Computed values

compound	system	functional	remark	result
a free-standing (01-12) film of 8 cation layers cut from α (corundum, R-3c) Al2O3	indexed on a 4.8 × 4.8 × 13.0 Å cell, with 2 HF taken up on each face per 24 Å² cell	r²SCAN+rVV10	not checked against measurements	surface energy σ (mean of both faces, relative to the crystal and free HF at 0 K) -0.8 J/m²; E − E(bulk R-3c corundum + free HF) at 0 K -147.4 meV per cation; ΔE_ads per HF vs. the bare slab (exothermic if negative) -2.249 eV
unsupported 4-cation-layer Hf₀.₅Zr₀.₅O₂ (100) slab cleaved from the antipolar Pbca phase	orientation given in the axes of a 10.0 × 5.2 × 5.1 Å cell, Hf planes alternating with Zr planes, both faces clean	one-shot HSE06 on r²SCAN+rVV10 orbitals and geometries	not checked against measurements	surface energy σ (mean of both faces) 1.8 J/m²; E − E(bulk monoclinic P21/c) 817.0 meV per cation; parent-crystal ΔE vs. bulk monoclinic (P21/c) 54.8 meV per cation